Simulation summary

Li2PbGeSe4 (I-42m)
functional: GGA-PBEsol
computed minimum vertical band gap: 1.502 eV

Li2TaBiO6 (#146)
functional: r2SCAN+rVV10
computed minimum vertical band gap: 2.337 eV

RbK2NaI4 (#10)
functional: QSGW
computed minimum vertical band gap: 6.657 eV

CaGa2S4 (Cccm)
functional: GGA-PBEsol
computed minimum vertical band gap: 2.686 eV
expt.: CaGa2S4 (orthorhombic, Fddd): band gap = 4.2 eV

ordered Cd0.25Zn0.75Te (#115)
functional: DFT-LDA
computed minimum vertical band gap: 1.040 eV

PbP2Te4 (#166)
functional: MS-B86bl
computed minimum vertical band gap: 0.507 eV

Al6As5Sb (P3m1), -1.5% biaxial strain in the (0001) plane
functional: HSE
computed minimum vertical band gap: 1.564 eV

InAu2AsS4 (#1), pressure: 4 GPa
functional: HSE
computed minimum vertical band gap: 1.420 eV